Simulation summary

Calculations on ScInS3 in Cmc21 with r²SCAN+rVV10 yield a rms displacement at 298 K (S, a) of 0.101 Å, a rms displacement at 298 K (S, b) of 0.115 Å and a rms displacement at 298 K (S, c) of 0.103 Å.

With HSE06 + SOC, we obtain for hexagonal MoSeS (molybdenum sulfide selenide) in No. 187 a undoped Seebeck coefficient with scattering by density of states (600 K) of -360 μV/K and a undoped Seebeck coefficient with scattering by density of states (900 K) of -292 μV/K.

Calculations on triclinic Sm3(BO3)S3 in No. 2 with r2SCAN yield a mean longitudinal polar phonon of 43 meV.

With r2SCAN, we obtain for orthorhombic Lu2TiO5 in No. 62 (for T = 300 K) a lattice thermal conductivity (a) of 5.5 W/(m K), a lattice thermal conductivity (b) of 9.2 W/(m K) and a lattice thermal conductivity (c) of 6.3 W/(m K).